DFT results

Formula	Space group	Case	Theory	Result
Li₄CaB₂O₆	Pnnm, orthorhombic	(100) plane strained biaxially by -1.5%	DFT-PBE	distance from Ca to its farthest first-shell neighbor 2.462 angstrom; ε_zz (z normal to the (100) plane) 1.575 %
Ag₄PdNiSn₂	Pm, monoclinic	-	MACE-MPA-0 (machine-learned potential)	formation energy per atom -0.06 eV atom⁻¹